Calculated properties

r2SCAN+rVV10 run on tetragonal Ti2Co2SnTe(102) surface in #122, spin polarization neglected finished: γ_surf = 2.1 J m⁻²
r2SCAN run on Er4Pt3Ga in Pmm2, (111) surface finished: γ_surf = 1.2 J m⁻²
r2SCAN run on alpha-Y2Si2O7(001) surface in #2 finished: γ_surf = 0.9 J m⁻²
r2SCAN run on monoclinic GeSi11C12(110) surface in #6 finished: γ_surf = 2.8 J m⁻²
r2SCAN run on tetragonal AlTa8IO25(100) surface in #82 finished: γ_surf = 1.0 J m⁻²
r2SCAN run on trigonal ordered Hf0.25Zr0.75N(10-12) surface in #164 finished: γ_surf = 2.1 J m⁻²
r2SCAN+rVV10 run on triclinic Sn4Si2TeSe2S5(10-1) surface in #1 finished: γ_surf = 0.2 J m⁻²
r2SCAN+rVV10 run on monoclinic Sn3S4(001) surface in #12 finished: γ_surf = 0.2 J m⁻²
r2SCAN+rVV10 run on monoclinic InGe2P(100) surface in #8 finished: γ_surf = 0.8 J m⁻²
r2SCAN run on monoclinic Cr3Al2Ge4(13-1) surface in #5 finished: γ_surf = 1.1 J m⁻²
r2SCAN run on cubic Zr4ON3(100) surface in #221 finished: γ_surf = 1.5 J m⁻²
r2SCAN run on monoclinic Fe2CoNi(113) surface in #10 finished: γ_surf = 2.4 J m⁻²
r2SCAN run on Er2Hg3Ga in P3m1, (10-12) surface, another cut finished: γ_surf = 1.0 J m⁻²
r2SCAN run on Rh3Sn2Bi in P-62m, (11-22) surface finished: γ_surf = 1.3 J m⁻²
r2SCAN run on cubic CuNi2O4(100) surface in #227 finished: γ_surf = 1.0 J m⁻²
r2SCAN+rVV10 run on monoclinic ordered In0.2Al0.8N(001) surface in #4 finished: γ_surf = 2.4 J m⁻²
r2SCAN run on Nb4NiGe in I422, (103) surface, no spin finished: γ_surf = 2.6 J m⁻²
r2SCAN run on tetragonal NbMoGeSi3(110) surface in #99 finished: γ_surf = 2.0 J m⁻²
r2SCAN run on rhombohedral CuIn3S4(11-20) surface in #160 finished: γ_surf = 0.4 J m⁻²
r2SCAN+rVV10 run on cubic NF3(311) surface in #203 finished: γ_surf = 0.0 J m⁻²
r2SCAN run on AlB2-type YB2(11-21) surface finished: γ_surf = 1.9 J m⁻²
r2SCAN run on Sr3Bi4O9 in Cc, (001) surface finished: γ_surf = 0.6 J m⁻²
r2SCAN run on monoclinic Pt4ZnSi3(111) surface in #6 finished: γ_surf = 1.6 J m⁻²
r2SCAN run on cubic ErNbRu2(311) surface in #225 finished: γ_surf = 2.3 J m⁻²